DFT results

Ga2InP3 in No. 44, same cell size and shape as InGa2As3; DFT-r2SCAN; avg. NN distance r_NN: 2.477 Å; mean bond length between the P site and its 4 nearest neighbours: 2.520 Å
ordered CdS0.5Se0.5, ultrathin sheet; DFT (LDA); avg. NN distance r_NN: 2.642 Å; thickness d from the bottommost to the topmost atom: 3.281 Å; unit cell dimension a: 3.747 Å; cell parameter along the b axis: 7.487 Å; mean bond length between the Cd site and its 3 nearest neighbours: 2.643 Å
zirconium monosilicide in No. 194, (0001) biaxial strain, ε_∥ = +1.6%, ε_⊥ = 0; DFT-PBEsol; avg. NN distance r_NN: 2.753 Å; minimum first-shell distance around Si: 2.753 Å; maximum first-shell bond length around silicon: 2.753 Å
TiZr4HfN6 in No. 8, (100) biaxial strain, ε_∥ = -3.6%, ε_⊥ = 0; DFT-PBE; avg. NN distance r_NN: 2.173 Å; minimum first-shell distance around Zr: 2.176 Å; maximum first-shell bond length around zirconium: 2.315 Å
ordered Hf0.5Zr0.5SnS4 in No. 12, under uniaxial strain of +1% in the [010] direction, other dimensions fixed; DFT-r2SCAN; avg. NN distance r_NN: 2.557 Å; minimum first-shell distance around Zr: 2.570 Å; maximum first-shell bond length around zirconium: 2.621 Å
CsCuO2 in Cmcm, +1.5% biaxial strain in the (001) plane, other dimensions held; DFT-PBEsol; avg. NN distance r_NN: 2.108 Å; minimum first-shell distance around O: 1.829 Å; maximum first-shell bond length around oxygen: 1.829 Å
ordered In0.5Al0.5P in No. 160, (0001) biaxial strain, ε_∥ = +2%, ε_⊥ = 0; DFT-PBE; avg. NN distance r_NN: 2.468 Å; minimum first-shell distance around In: 2.558 Å; maximum first-shell bond length around indium: 2.605 Å
Ga2Al2N3As in P3m1, on the lattice of Ga2Al2N3P; DFT-PBE; avg. NN distance r_NN: 1.991 Å; mean bond length between the As site and its 4 nearest neighbours: 2.349 Å
NiCu2Zn in P4/mmm, +1.6% biaxial strain in the (001) plane, other dimensions held; DFT-PBEsol; avg. NN distance r_NN: 2.544 Å; minimum first-shell distance around Ni: 2.544 Å; maximum first-shell bond length around nickel: 2.562 Å
NiPtRu2 in No. 65, same cell size and shape as Fe2PtNi; DFT-PBE; avg. NN distance r_NN: 2.602 Å; mean bond length between the Ru site and its 12 nearest neighbours: 2.625 Å
InSc2YN4 in No. 119, under uniaxial strain of -3% in the [110] direction, other dimensions fixed; DFT-PBEsol; avg. NN distance r_NN: 2.229 Å; minimum first-shell distance around Y: 2.283 Å; maximum first-shell bond length around yttrium: 2.389 Å
cadmium telluride in No. 119, same cell size and shape as MnTe; DFT-PBEsol; avg. NN distance r_NN: 2.660 Å; mean bond length between the Cd site and its 4 nearest neighbours: 2.660 Å
Al2Tl2SO3 in No. 166, same cell size and shape as Cs2Al2SO3; DFT-PBE; avg. NN distance r_NN: 2.252 Å; mean bond length between the Tl site and its 23 nearest neighbours: 3.780 Å
O3-TiNaO2, same cell size and shape as CuTiO2; DFT-PBEsol; avg. NN distance r_NN: 1.961 Å; mean bond length between the Na site and its 2 nearest neighbours: 1.959 Å
ZrOSe in No. 216, same cell size and shape as ZrOS; DFT-r2SCAN; avg. NN distance r_NN: 2.493 Å; mean bond length between the Se site and its 4 nearest neighbours: 2.493 Å
VWSe4, sheet, +1% biaxial strain in its plane; DFT-PBEsol; avg. NN distance r_NN: 2.492 Å; thickness d from the bottommost to the topmost atom: 3.235 Å; minimum first-shell distance around Se: 2.473 Å; maximum first-shell bond length around selenium: 2.525 Å
TaWC2 in No. 123, same cell size and shape as NbTaC2; DFT-PBE; avg. NN distance r_NN: 2.238 Å; mean bond length between the W site and its 6 nearest neighbours: 2.240 Å
ordered Hf0.75Zr0.25O2 in No. 115, (100) biaxial strain, ε_∥ = -1.5%, ε_⊥ = 0; DFT-PBE; avg. NN distance r_NN: 2.071 Å; minimum first-shell distance around O: 2.065 Å; maximum first-shell bond length around oxygen: 2.085 Å
Na6AsPSe8 in No. 81, (001) biaxial strain, ε_∥ = +1.5%, ε_⊥ = 0; DFT-PBEsol; avg. NN distance r_NN: 2.552 Å; minimum first-shell distance around P: 2.233 Å; maximum first-shell bond length around phosphorus: 2.233 Å
Ru3PtPdNi in Pmm2, on the lattice of Fe3PtPdNi; DFT-PBE; avg. NN distance r_NN: 2.551 Å; mean bond length between the Ru site and its 12 nearest neighbours: 2.648 Å
BiSb3Se6, ultrathin sheet; DFT-PBE; avg. NN distance r_NN: 2.821 Å; thickness d from the bottommost to the topmost atom: 6.968 Å; unit cell dimension a: 4.090 Å; cell parameter along the b axis: 7.116 Å; mean radius of the first coordination shell around the selenium site: 2.939 Å
In2Al2N3As in Pm, +2.25% shear strain between [100] and [010]; DFT-PBEsol; avg. NN distance r_NN: 2.033 Å; minimum first-shell distance around As: 2.342 Å; maximum first-shell bond length around arsenic: 2.554 Å
cubic potassium ferrite in No. 227, same cell size and shape as KAlO2; DFT-PBEsol; avg. NN distance r_NN: 2.139 Å; mean bond length between the Fe site and its 4 nearest neighbours: 1.741 Å
rhodium ditelluride in No. 58, under uniaxial strain of +1% in the [010] direction, other dimensions fixed; DFT-PBEsol; avg. NN distance r_NN: 2.656 Å; minimum first-shell distance around Te: 2.656 Å; maximum first-shell bond length around tellurium: 2.973 Å